Simulation summary

bare Cu(111) versus amorphous Si3N4 with 4.3 NH2 and 4.3 NH per nm², initial uptake of tetrakis(tert-butoxo)hafnium after the inhibitor acetylacetone (enol) (100 Pa; a layer with a one-molecule gap in each cell wherever it stays), precursor at 10 Pa by transition-state theory on r2SCAN+rVV10 (no better than guessing on published processes) (remark: this method missed its lab check on sticking probabilities; first steps on ideal surfaces, not a film's selectivity; one patch of a glass that a learned potential made; the limits are for a further step that takes 1 s or no time; the slab has a lower form; this approach missed its lab check on selectivity; uptake on Cu(111) may be too high) → minimum log10 ratio of the uptake rate on Cu(111) to that on Si3N4 at 150 °C -12.9, minimum log10 ratio of the uptake rate on Cu(111) to that on Si3N4 at 250 °C -10.9, minimum log10 ratio of the uptake rate on Cu(111) to that on Si3N4 at 350 °C -8.9, upper bound on log10 of the uptake-rate ratio, Cu(111) to Si3N4, at 150 °C -5.4, upper bound on log10 of the uptake-rate ratio, Cu(111) to Si3N4, at 250 °C -4.7, upper bound on log10 of the uptake-rate ratio, Cu(111) to Si3N4, at 350 °C -3.5